Within r2SCAN+U+rVV10, F3InMn [P-1] is found to have an enthalpy of formation of -2.4 eV atom⁻¹. Within r2SCAN meta-GGA, C2InSTi4 [P-6m2] is found to have an enthalpy of formation of -1.1 eV atom⁻¹. Ge4Y3 [Cmcm] was studied in r2SCAN meta-GGA, where its enthalpy of formation equals -0.9 eV atom⁻¹. ordered KHg0.5Zn0.5F3 [Fm-3m] was studied in r2SCAN meta-GGA, where its enthalpy of formation equals -2.5 eV atom⁻¹. Zr5Ge3B [P63/mcm] was studied in r2SCAN meta-GGA, where its enthalpy of formation equals -0.9 eV atom⁻¹. Within r2SCAN meta-GGA, AuBa2Pt2 [Immm] is found to have an enthalpy of formation of -0.8 eV atom⁻¹. Within r2SCAN meta-GGA, O6PbRe2 [R-3m] is found to have an enthalpy of formation of -1.6 eV atom⁻¹. Within r2SCAN+rVV10, C10H6Cl3NO2S [P-1] is found to have an enthalpy of formation of -0.2 eV atom⁻¹.